Crystal	System	Theory	Result
antipolar o-HfO2 (Pbca)	clamped to the polar phase's (111) plane at -2% biaxial strain, in its own lowest orientation	r2SCAN+rVV10	ECN(Hf) 6.8; mean Hf bond length 2.120 angstrom; ECN(O) 3.4; mean O bond length 2.118 angstrom
polar orthorhombic (Pca21) Hf0.5Zr0.5O2	clamped to the polar phase's (001) plane at -1% biaxial strain, in its own lowest orientation, one quasi-random Hf16Zr16O64 cell	r2SCAN+rVV10	ECN(Hf) 6.8; mean Hf bond length 2.126 angstrom; ECN(Zr) 6.8; mean Zr bond length 2.137 angstrom; ECN(O) 3.4; mean O bond length 2.130 angstrom
polar orthorhombic (Pca21) HfO2 with N on 3.12% of the anion sites and F on 3.12% of the anion sites	stress-free, Hf32O60N2F2 cell	r2SCAN+rVV10	ECN(Hf) 6.8; mean Hf bond length 2.134 angstrom; ECN(N) 4.0; mean N bond length 2.117 angstrom; ECN(O) 3.4; mean O bond length 2.131 angstrom